RuSn<sub>2</sub> intermetallic (No. 140), W on the Sn site, doped with 25% tungsten
functional: r²SCAN+rVV10
density of electronic states g(E) within roughly 0.4 eV on either side of the Fermi level: 0.544 states/eV per atom

Ba<sub>3</sub>Cr<sub>2</sub>O<sub>8</sub> (barium chromium oxide) (No. 166), W on the Cr site, 1 out of 4
functional: GGA-PBEsol
length of lattice vector a: 5.763 Å
c: 21.24 Å
mean distance between the dopant and its 4 nearest neighbours: 1.779 Å
volumetric strain based on volume per atom: 2.926 %

NbRh intermetallic (No. 123), Pd on the Rh site, doped with 25% palladium
functional: HSE
density of electronic states g(E) within roughly 0.4 eV on either side of the Fermi level: 0.659 states/eV per atom

Bi<sub>2</sub>Pd intermetallic (No. 225), (110)-oriented surface, film thickness 11.9 Å
functional: GGA-PBEsol
specific surface energy: 0.63 J/m²

AlIn<sub>4</sub>N<sub>3</sub>P<sub>2</sub> (No. 160), (11-20)-oriented surface, film thickness 5.5 Å
functional: r²SCAN+rVV10
CBM depth below vacuum: 4.42 eV

Mg4HgSeTe4 (Imm2)
functional: MS1
ΔH<sub>f</sub>: -0.85 eV/atom

Au2Ag (Pnma), (100) surface, 11.6 Å film
functional: DFT-LDA
calculated electronic band gap: 0.00 eV

As<sub>2</sub>BeGe (No. 122)
functional: PET-MAD-S 1.6 (machine-learned potential)
B<sub>0</sub>: 70 GPa

Ni<sub>3</sub>Sn<sub>2</sub>Sb (nickel tin antimonide) (No. 63), (110)-oriented surface, film thickness 11.8 Å
functional: BEEF-vdW
remark: doubtful: it includes the strain energy of another functional's geometry
specific surface energy: 1.14 J/m²

Ba<sub>2</sub>H<sub>2</sub>Se (No. 164), neutral H interstitial, 30-atom supercell, referenced to the pure elements
functional: HSE
remark: doubtful: it includes the strain energy of another functional's geometry
formation energy E<sub>f</sub>: 2.30 eV

Ga<sub>3</sub>InP<sub>3</sub>Sb (No. 156), Zn on the Ga site (next to 1 P and 3 Sb), 1 out of 12
functional: r²SCAN+rVV10
remark: doubtful: the moment doesn't fit the electron count, so bands are partly filled on this k-mesh
total magnetization of the cell: 0.556 Bohr magnetons
largest atomic spin magnetic moment: 0.069 Bohr magnetons

Ba2HgSb2 (Cmc21)
functional: PET-OMat-S (machine-learned potential)
frequency of the lowest Γ-point optical mode (negative values denote imaginary frequencies): 30.96 cm^-1